Q: What does PBEsol give for the (110) surface of Ru4NiAl5 (P4/mmm) (8.4 Å film)?
A: The work function Φ is 4.86 eV.

Q: What does r2SCAN give for a Mg substitutional on Bi in a sheet of BiSb3S3Te3 (1 in 4)?
A: The largest on-site spin moment is 0.064 μB.

Task: estimate the PBEsol result for CaGa2As2O7 (R32).
Answer: orientationally averaged electronic relative permittivity εr,∞ 3.424 and orientationally averaged refractive index in the long-wavelength limit 1.850

Task: estimate the HSE06 result for RuPtZnAl(110) surface (F-43m) (17.0 Å film).
Answer: calculated VBM–CBM gap 0.00 eV

Q: What does PBEsol give for the (11-20) surface of Ni2Cu4Al (R3m) (5.1 Å film)?
A: The γ_surf is 1.91 J/m^2.

Q: What does r2SCAN give for Ni6Fe4CoPt (P1)?
A: The density of states N(E) averaged over approximately EF ± 0.4 eV is 0.755 states/eV per atom, the degree of spin polarisation around EF is -62.87 %, the largest on-site spin moment is 3.063 μB and the excess enthalpy over a mechanical mixture of Cm Ni3Fe2Co and Cm Ni3Fe2Pt is 4.989 meV/atom.

Task: estimate the PBEsol result for CsBeF3(100) surface (P212121) (4.8 Å film).
Answer: mean nearest-neighbour distance 1.797 Å, slab thickness between the outermost nuclei 2.489 Å and shortest interatomic distance d_min 1.498 Å

Task: estimate the r2SCAN result for a neutral La vacancy defect in LaYBi (P4/nmm) (24-atom cell).
Answer: average displacement of first-nearest-neighbor atoms away from the defect site 0.020 Å and largest displacement of a host atom 0.068 Å

Q: What does r2SCAN give for Ni3AuSb8(0001) surface (R-3) (10.9 Å film)?
A: The density of states N(E) averaged over approximately EF ± 0.2 eV is 0.570 states/eV per atom.

Task: estimate the r2SCAN+SOC result for Sc2RuAl3(10-10) surface (P63/mmc) (13.7 Å film) (remark: doubtful: it includes the strain energy of another functional's geometry).
Answer: γ_surf 1.50 J/m^2

Task: estimate the HSE06 result for La2RhSe (R-3m).
Answer: density of states N(E) averaged over approximately EF ± 0.4 eV 0.471 states/eV per atom

Q: What does GAM give for the (110) surface of MgGa2 (I4/mmm) (6.4 Å film)?
A: The calculated VBM–CBM gap is 0.00 eV.

Q: What does SG4 give for Ir3Rh15Al16Ga2 (C2/m) (close pair)?
A: The density of states N(E) averaged over approximately EF ± 0.4 eV is 0.357 states/eV per atom.

Q: What does PBEsol give for Hf2ZrN (Pnna)?
A: The bulk modulus is 146 GPa.

Task: estimate the r2SCAN result for a Ge substitutional on Ga (site 1 of 3) in Ga3Al4N7 (Cm) (1 in 6).
Answer: unit-cell parameter a 13.67 Å, lattice constant b 3.131 Å, unit-cell edge length c 7.665 Å, average nearest-neighbor distance at the 4-coordinate dopant site 1.891 Å and change in cell volume per atom 0.296 %

Task: estimate the r2SCAN result for a neutral Zr vacancy defect (next to 6 N) in Zr7C2N5 (P-1) (28-atom cell).
Answer: average displacement of first-nearest-neighbor atoms away from the defect site 0.132 Å and largest displacement of a host atom 0.145 Å

Task: estimate the HSE06 result for TiTa6Nb2(11-20) surface (P-3m1) (6.9 Å film).
Answer: density of states N(E) averaged over approximately EF ± 0.2 eV 0.947 states/eV per atom

Q: What does r2SCAN give for a neutral Te interstitial in HfTe (P-6m2) (36-atom cell)?
A: The density of states N(E) averaged over approximately EF ± 0.4 eV is 0.240 states/eV per atom.

Q: What does HSE06 give for Sc4AgZn(101) surface (P4/mmm) (9.4 Å film)?
A: The calculated VBM–CBM gap is 0.00 eV.

Q: What does r2SCAN-L give for BaCdS2O8 (P-1)?
A: The calculated VBM–CBM gap is 4.89 eV.

Q: What does HSE06 give for a neutral Rh vacancy defect (site 2 of 4) in Ir3Rh5 (Pmm2) (32-atom cell)?
A: The density of states N(E) averaged over approximately EF ± 0.4 eV is 0.850 states/eV per atom.

Q: What does PBEsol+D3 give for Zn2CdO3(100) surface (Cmc21) (10.1 Å film)?
A: The calculated VBM–CBM gap is 1.05 eV.

Task: estimate the r2SCAN+rVV10 result for a Ti substitutional on Cr in CrN (I4/mmm) (1 in 16) (remark: doubtful: the moment doesn't fit the electron count, so bands are partly filled on this k-mesh).
Answer: net spin magnetic moment per cell 3.176 μB and largest on-site spin moment 2.487 μB

Task: estimate the r2SCAN result for Zr substituting for Ca (12-fold site) in Ca3Pd9B2Sn (P-3m1) (1 in 6).
Answer: ΔE_sub -0.05 eV